{"compound": "amorphous Ga-Zn-O with Ga:Zn = 1:2", "system": "O atom (bonded to 2 Ga and 2 Zn at 1.84 to 2.42 Å), defect-free, quenched sample 1", "method": "HSE06 on r2SCAN geometries", "remark": "such values missed their lab check; a learned potential made the glass", "oxygen-17 quadrupolar coupling C_Q [MHz]": 4.71}
{"compound": "β-Si3N4", "space_group": "No. 176", "system": "Zr substitutional on Si (ZrSi), charge -1, spin 1/2, about Cs symmetry, nucleus: Si with 4 N at 1.67 to 1.74 Å, 3.25 Å from the atom with the most spin", "method": "HSE06", "remark": "the isotropic part lacks core polarization", "²⁹Si A-tensor principal component of least magnitude [MHz]": -19.3, "intermediate-magnitude principal value of the ²⁹Si hyperfine tensor [MHz]": -19.4, "²⁹Si A-tensor eigenvalue of greatest magnitude [MHz]": -23.5}
{"compound": "CN(ads) on the mixed Sc–Si termination of ScSi(010) (unit cell edges c < a < b)", "method": "r2SCAN+rVV10//rev-vdW-DF2", "remark": "the same calculation in rev-vdW-DF2 missed its lab check; the program warned about an electronic state", "energy of formation from CH4(g), NH3(g) and H2(g) [eV]": 1.44}
{"compound": "H2S on clean hexagonal La2O3(0001)", "system": "coverage 0.83 per nm², intact", "method": "r2SCAN+rVV10", "remark": "at best metastable, as a reacted form is lower in r2SCAN+rVV10", "min. d(S–La), adsorbate S to surface La [Å]": 3.30, "shortest H···O hydrogen-bond distance (adsorbate S-H donor) [Å]": 2.07, "maximum change in S–H bond length upon adsorption [Å]": 0.023}
{"compound": "chlorine transfer from adsorbed SiCl2OCH(CH2N(CH3)2)(CH3) to the Ni/Si-terminated NiSi(111) surface leaving adsorbed SiClOCH(CH2N(CH3)2)(CH3)", "method": "RPBE//rev-vdW-DF2", "intrinsic activation energy of the surface step, from the adsorbed reactant [eV]": 0.15}
{"compound": "tetragonal (P42/nmc) HfO2 with Ca on 3.12% of the cation sites and compensating vacancies on 1.56% of the O sites", "system": "clamped to the polar phase's (111) plane at -2% biaxial strain, in its own lowest orientation, one quasi-random Hf31CaO63 cell", "method": "PBEsol", "remark": "not checked against measurements; the tetragonal cell is distorted, and is tetragonal only on average; the atoms moved further after the cell was relaxed, which leaves some stress", "calculated electronic band gap (counting any defect levels) [eV]": 4.20}
{"compound": "gas-phase oxygen transfer Rh(acac)(CO) + N2O → RhO(acac)(CO) + N2", "system": "acac: acetylacetonate", "method": "PW6B95-D3(BJ)//ωB97X-D3(BJ)", "remark": "the same calculation in ωB97M-V missed its lab check on transition metals' reaction enthalpies", "enthalpy of reaction at 298 K [kJ/mol]": -130.9}
{"compound": "MoCl5 adsorbed on the (110) facet of Mo5Si3 with Si as the terminating layer", "method": "RPBE//rev-vdW-DF2", "remark": "the same calculation in rev-vdW-DF2 missed its lab check on binding energies", "harmonic free energy of adsorption at 10 Pa and 200 °C [eV]": -0.40, "harmonic free energy of adsorption at 10 Pa and 300 °C [eV]": -0.09, "harmonic free energy of adsorption at 10 Pa and 400 °C [eV]": 0.21}
{"compound": "SiCl_ads → Cl_ads + Si_ads on the (211) surface of rhodium", "method": "harmonic transition-state theory on r2SCAN+rVV10//rev-vdW-DF2", "remark": "the same calculation in rev-vdW-DF2 missed its lab check on barriers; the slab's lower magnetic state isn't used", "log10 k_fwd (s⁻¹) at 200 °C": 7.0, "log10 k_fwd (s⁻¹) at 300 °C": 7.9, "log10 k_fwd (s⁻¹) at 400 °C": 8.6, "log10 of the reverse rate coefficient in s⁻¹ per surface site at 300 °C, for unit coverages of the reacting species": 4.5}
{"compound": "the gas-phase dissociative electron attachment e⁻ + Hacnac → acnac + H⁻", "system": "parent molecule: 4-methylamino-3-penten-2-one, acnac: the neutral radical of the 4-methylamino-3-penten-2-onato ligand", "method": "r2SCAN-D4//ωB97X-D3(BJ)", "remark": "not checked against measurements", "thermodynamic threshold (T = 0 K) [eV]": 3.28}
{"compound": "In-Ga-Zn oxide (amorphous, 10:1:1 metal atomic ratio)", "system": "Zn atom (neighbours O at 2.00, 2.02, 2.03, 2.10 and 2.17 Å; H at 1.83 Å; nearest metal Ga at 2.75 Å; 1.83 Å from the defect) at interstitial H (charge 0; as H on metal; nearest metals Zn at 1.8 Å, In at 2.4 Å, Ga at 2.7 Å, In at 3.0 Å and Ga at 3.1 Å)", "method": "r2SCAN", "remark": "a learned potential made the glass; this form is never the stable one in HSE06", "integrated s spin density within the atom's PAW sphere [electrons]": -0.007, "p spin population ρ_p inside the atom's PAW sphere [electrons]": 0.000, "atomic d spin population ρ_d within the PAW radius [electrons]": 0.053}
{"compound": "a single W adatom on one layer of pseudomorphic Ag on Mo(110)", "method": "transition-state theory on PBEsol with r2SCAN+rVV10's prefactor", "remark": "not checked against measurements; the clean slab's structure differs between functionals; the added element's arrangement is assumed", "single-path hopping rate in the most favorable direction at 25 °C [s⁻¹]": 390000, "single-path hopping rate in the most favorable direction at 100 °C [s⁻¹]": 8.5e+06, "single-path hopping rate in the most favorable direction at 250 °C [s⁻¹]": 2.8e+08, "single-path hopping rate in the most favorable direction at 400 °C [s⁻¹]": 2e+09}
{"compound": "gaseous MoH(CO)5", "system": "name: pentacarbonylhydridomolybdenum", "method": "ωB97X-D3(BJ)", "R_Mo–H [Å]": 1.745, "minimum center–ligand bond length r(Mo–C) [Å]": 2.046, "longest center-to-ligand Mo–C distance [Å]": 2.083, "smallest C–Mo–C valence angle [deg]": 84, "largest C–Mo–C bond angle [deg]": 171, "smallest ∠(C–Mo–H) [deg]": 72}
{"compound": "Cu", "space_group": "No. 225", "system": "substitutional Si atom (SiCu)", "method": "r2SCAN", "point-defect relaxation volume from a 216-site supercell calculation [Å^3]": 0.5, "d_min(defect–Cu) [Å]": 2.52, "Bader charge of the Si defect atom [e]": 0.09}
{"compound": "polar orthorhombic (Pca21) ZrO2 with Mg on 3.12% of the cation sites and compensating vacancies on 1.56% of the O sites", "system": "(111) film at -3% biaxial strain, one quasi-random Zr31MgO63 cell", "method": "r2SCAN", "remark": "not checked against measurements", "a-axis lattice constant [Å]": 5.209, "unit-cell dimension along the b axis [Å]": 5.029, "lattice constant c [Å]": 5.062}
{"compound": "amorphous SiO2 with 4.1 OH/nm²", "system": "(cyclopentadienyl)tris(dimethylamido)hafnium adsorbed on a full inhibitor layer of trimethoxy(phenyl)silane (bound by SiPh(OMe)3 + H* → SiC8H11O2* + CH4O; 2.1 per nm²), less one molecule per cell,, 1.45 nm² cell", "method": "transition-state theory on ωB97M-V//r2SCAN+rVV10", "remark": "not checked against measurements; one patch of a glass that a learned potential made; the reference layer relaxed to a lower form; the slab has a lower form; with estimated vibrations", "Arrhenius E_a for molecular desorption at 250 °C [eV]": 1.09, "log10 of the rate coefficient for molecular desorption in s⁻¹ at 150 °C": 6.1, "log10 of the rate coefficient for molecular desorption in s⁻¹ at 250 °C": 8.6, "log10 of the rate coefficient for molecular desorption in s⁻¹ at 350 °C": 10.3}
{"compound": "bixbyite In2O3", "space_group": "Ia-3", "system": "Cr on In's site, on the In site with 6 O neighbours at a mean 2.18 Å, net spin 2 μB at charge +1 and 3 μB at charge 0, in a metastable form at charge +1", "method": "r2SCAN + one-dimensional multiphonon theory with HSE06 coupling", "remark": "other routes probably dominate; depends on where the coupling is taken; such values missed their lab check badly, and real capture can be far faster", "σ_n (direct multiphonon, 300 K, q = +1) [cm²]": 1.8e-16}
{"compound": "Cu2O", "space_group": "No. 224", "system": "interstitial Ru atom (Ru_i)", "method": "HSE06", "remark": "a lower state may be missing; the guest may have taken a host atom's site; a further charge may be stable; this method missed its lab check", "most positive thermodynamically stable charge state [e]": 1, "minimum stable charge state [e]": 0.00}
{"compound": "Si(OH)3-OSi(OH)3 + 2 HF reaction (aqueous, Si-O cleavage, SiO2 cluster model)", "system": "3 further explicit waters, etchant at 1 mol/L, its parts already together, an alternative to the lowest path found, associative path", "method": "LC-ωPBE-D3(BJ)/SMD//B3LYP-D4", "remark": "this method missed its lab check", "Gibbs free energy barrier at 25 °C (largest rise from the reactants or any preceding minimum) [kJ/mol]": 55.4}
{"compound": "gas-phase dissociation Nb(NtBu)⁻ → Nb⁻ + NtBu", "method": "ωB97M-V//ωB97X-D3(BJ)", "remark": "not checked against measurements; an atom's spin-orbit lowering may be too small", "ΔE of dissociation at 0 K [eV]": 5.27}
{"compound": "CF3COOH on 1 ML fcc-site H preadsorbed on Ru(0001)", "system": "coverage 0.99 per nm², intact", "method": "r2SCAN+rVV10", "remark": "at best metastable, as a reacted form is lower in r2SCAN+rVV10", "minimum nonbonded O(ads)···Ru(surf) distance [Å]": 3.45, "maximum change in C–F bond length upon adsorption [Å]": 0.004, "maximum change in C–O bond length upon adsorption [Å]": 0.003, "maximum change in O–H bond length upon adsorption [Å]": 0.002}
{"compound": "2H-WSe2", "system": "Ag substitutional on W (AgW), with the pure elements as reservoirs", "method": "r2SCAN+rVV10 with HSE06 band edges", "remark": "a lower state may be missing; not checked against measurements", "defect formation energy at mid-gap [eV]": 5.31, "preferred defect charge q with the electron chemical potential at mid-gap [e]": -1}
{"compound": "free pair of neutral aluminum and niobium atoms", "system": "lowest electronic state found, relative to the separate atoms", "method": "scalar-relativistic Hartree-Fock", "remark": "not checked against measurements", "two-body interaction energy at 0.2 Å separation [eV]": 9924.4, "two-body interaction energy at 0.25 Å separation [eV]": 6103.9, "two-body interaction energy at 0.3 Å separation [eV]": 3977.9, "two-body interaction energy at 0.35 Å separation [eV]": 2738.1, "two-body interaction energy at 0.4 Å separation [eV]": 1972.4, "two-body interaction energy at 0.45 Å separation [eV]": 1454.8}
{"compound": "amorphous Ga-Zn-O with Ga:Zn = 2:1", "system": "Ga atom (neighbours O at 1.84, 1.86 and 1.88 Å; nearest metal Zn at 2.62 Å; 2.4 Å from the defect) with the most spin in its sphere at an O vacancy holding one H (charge 0; as H on metal; the missing O was bonded to 2 Ga and 1 Zn; nearest metals Zn at 1.8 Å, Ga at 1.8 Å, Ga at 2.4 Å, Ga at 3.0 Å and Ga at 3.3 Å)", "method": "r2SCAN", "remark": "a learned potential made the glass; this form is never the stable one in HSE06", "integrated s spin density within the atom's PAW sphere [electrons]": 0.087, "p spin population ρ_p inside the atom's PAW sphere [electrons]": 0.091, "atomic d spin population ρ_d within the PAW radius [electrons]": 0.015}
{"compound": "amorphous In-Ga-O with In:Ga = 1:5", "system": "Ga atom (neighbours O at 1.81, 1.85, 1.85 and 1.87 Å; nearest metal Ga at 3.03 Å; 4.96 Å from the defect) at an O vacancy holding one H (charge 0; as H on metal; the missing O was bonded to 1 In and 3 Ga; nearest metals Ga at 1.9 Å, Ga at 2.1 Å, In at 2.3 Å, Ga at 2.3 Å and In at 3.5 Å)", "method": "r2SCAN", "remark": "not checked against measurements; a learned potential made the glass; it may ionize in a larger cell; this method's Ga and In couplings were 30 to 70% too small in two measured radicals; the isotropic part lacks core polarization; this form is never the stable one in HSE06", "⁶⁹Ga isotropic HFC constant [MHz]": 136, "⁶⁹Ga principal hyperfine coupling (smallest in magnitude) [MHz]": 131, "intermediate-magnitude principal value of the ⁶⁹Ga hyperfine tensor [MHz]": 131, "gallium-69 principal hyperfine parameter A of largest magnitude [MHz]": 144}
{"compound": "zinc-blende GeSi", "system": "Zr substitutional on Si (ZrSi), ordered model, neutral, Zr relaxed off the site", "method": "r2SCAN + T-matrix", "remark": "not checked against measurements; the real, disordered material conducts heat much less well", "ν_res for phonon scattering [THz]": 2.0}
{"compound": "free-standing (010) nanosheet of β-Ga2O3 (C2/m) containing 10 layers of cations", "system": "indexed on a 12.2 × 3.0 × 5.8 Å cell, bare", "method": "r2SCAN+rVV10", "remark": "not checked against measurements", "tensile (+) or compressive (−) surface stress along the cell's 5.81 Å axis [N/m]": -0.29, "surface stress perpendicular to the 5.81 Å cell edge (tensile positive) [N/m]": 2.48, "absolute value of the shear surface stress τ_xy with x parallel to the 5.81 Å lattice vector [N/m]": 0.51}
{"compound": "aqueous half-reaction [MoO2Cl(OH)(H2O)2] + e⁻ ⇌ [MoOCl(OH)3(H2O)]⁻", "method": "PBE0-D3(BJ)/SMD//B3LYP-D4 with 12 explicit outer waters", "remark": "the method's mean absolute error on like measurements is 0.19 V", "E⁰ vs. standard hydrogen electrode [V]": 0.01}
{"compound": "transition state of the gas-phase reaction Al(CH3CH(CH3)O)(CH3)2 + Si(NH2)4 → Al(NHSi(NH2)3)(CH3CH(CH3)O)(CH3) + CH4", "system": "singlet path; second reactant: a molecular model of an amino group; surface modeled: silicon nitride", "method": "ωB97X-D3(BJ)", "bond-breaking Al···C distance [Å]": 2.13, "Mayer bond order (MBO) of the Al–C bond being broken": 0.64, "bond-breaking H···N distance [Å]": 1.35, "Mayer bond order (MBO) of the H–N bond being broken": 0.33, "forming Al–N bond length [Å]": 1.91, "Mayer bond index for the forming Al-N bond": 0.72}
{"compound": "gas-phase reaction Al(Me-amd)Cl2 → Al(CH3NC(CH3)NCH2)Cl2 + H", "system": "Me-amd: N,N'-dimethylacetamidinate", "method": "a collision-limit estimate on PBE0-D3(BJ) with Lindemann falloff", "remark": "not checked against measurements", "log k upper limit (base 10, k in s⁻¹) at 300 °C and 100 Pa N2": -15.8}
{"compound": "TS1 for cleavage of the Si–N bond of Si(NH2)F2–N(SiH3)2 (silicon nitride cluster model) by aqueous HF", "system": "3 further explicit waters, etchant at 1 mol/L, associative path; at this point: Si-F forms and 4 H transfers", "method": "ωB97M-V/SMD//B3LYP-D4", "WBI of the Si–N bond to the leaving group": 0.77, "intrinsic atomic orbital (IAO) charge on the Si center [e]": 1.93, "IAO partial charge of the leaving nitrogen atom [e]": -1.34, "WBI of the forming Si–F bond": 0.14}
{"compound": "a-InGaZnO4 cooled at a rate of 270 × 10¹² K/s", "system": "Ga atom (bonded to 5 O at 1.92 to 2.04 Å), defect-free, quenched sample 7", "method": "HSE06 on r2SCAN geometries", "remark": "such values missed their lab check; a learned potential made the glass", "⁷¹Ga quadrupole coupling C_Q (eQV_zz/h) [MHz]": 16.5}